Computed values

BEEF-vdW gives the Mg(Si) defect in hexagonal Ti3C2Si (P63/mmc) (1 of 8 replaced) a substitution energy E_sub of 1.43 eV. PBEsol gives tetragonal SnZn2HgS4 (P-42m) a cell volume per atom of 23.6 A^3/atom. PET-MAD-S 1.6 (machine-learned potential) predicts that Hf4TiW (Amm2) has a polycrystalline shear wave velocity of 1.919 km/s and a Debye temperature derived from elastic moduli of 233.7 K. PBEsol predicts that monoclinic Al3Ga2N3As2 (C2) (remark: doubtful) has an orientationally averaged electronic relative permittivity εr,∞ of 8.883 and an orientationally averaged refractive index in the long-wavelength limit of 2.980. HISS predicts that a tetragonal SrRh2Sn2(100) slab (I4/mmm) (d_slab = 6.6 Å) has a DOS near EF (about ±0.2 eV) of 0.502 states/eV per atom. r²SCAN gives the V(Al)^{×} defect (site 2 of 2) in tetragonal Al4AsSb3 (I-42m) (pure-element reservoirs, 32-atom supercell) an E_f of 3.17 eV. HSE12 predicts that monoclinic Ta5Mo (C2/m) has a calculated bandgap energy of 0.00 eV. PBEsol gives tetragonal Tl2CdTiO4 (I-4) a strong optical absorption onset E_onset at 10 μm⁻¹ of 2.481 eV, a reflectance at 589 nm of 23.23 %, a refractive index n (λ = 589 nm) of 2.860, an optical constant k at λ = 589 nm of 0.044, a refractive index n (λ = 193 nm) of 2.131 and an optical constant k at λ = 193 nm of 1.714. r²SCAN predicts that triclinic IrCu6 (P-1) has an a-axis length of 2.574 Å, a cell length b of 4.454 Å, a c-axis lattice parameter of 7.659 Å, a D_calc of 11.37 g cm⁻³, a nearest-neighbor distance averaged over all atoms of 2.522 Å and a mean interatomic distance between iridium and its 12 nearest neighbouring atoms of 2.596 Å. DSH gives the S(i)^{×} defect in tetragonal Mg2STe (I-42d) (32-atom supercell) a calculated maximum gap around the Fermi energy of 3.519 eV and a calculated ε(lowest unoccupied) − ε(highest occupied) of 3.519 eV. PET-MAD-S 1.6 (machine-learned potential) predicts that a neutral Ag-on-Se antisite (next to 1 Ag and 3 Mo) in Mo6AgSe8 (R-3) (30-atom cell, from the pure elements) has an E_f of 2.08 eV. r²SCAN+SOC gives a rhombohedral Cs4BeP2(11-20) slab (R-3m) (d_slab = 14.9 Å) a CBM depth below vacuum of 1.31 eV.